formula; case; theory; remark; energetically favoured defect charge q throughout the energy gap of single-layer MoS₂ [e]
vacant O site near the amorphous SiO₂/monolayer MoS₂ interface; z = 4.0 Å into a-SiO₂ (z = 0 at interface 2), bonding neighbors: 2 Si; TASK; "one site in one model; shallow levels aren't counted"; 0.00